Calculated properties

Within HSE06+D3(BJ), Al$_{3}$Ga$_{3}$S$_{3}$Se$_{2}$Te [P31m] is found to have a volume of 23.2 Å³/atom. AsGaIn$_{3}$PSb$_{2}$ [Cm] ((001) in-plane biaxial strain of -1.5%) was studied in PBEsol (remark: without LO-TO splitting), where its highest zone-center phonon frequency equals 338 cm-1. Within PET-MAD-S 1.6 (machine-learned potential), Al$_{2}$Hf$_{3}$Zn [P4/mmm] is found to have a shear modulus (Hill average) of 59.31 GPa, a Young's modulus (Hill average) of 151.2 GPa, an elastic constant C11 of 179.4 GPa, an elastic constant C12 of 69.34 GPa, an elastic constant C13 of 89.16 GPa and an elastic constant C33 of 152.6 GPa. Within rVV10, I$_{4}$In$_{2}$Sr [C2/m] ((010) in-plane biaxial strain of -0.8%) is found to have an energy relative to the unstrained cell of 0.368 meV/atom and a mean in-plane stress, positive in tension of -0.179 GPa.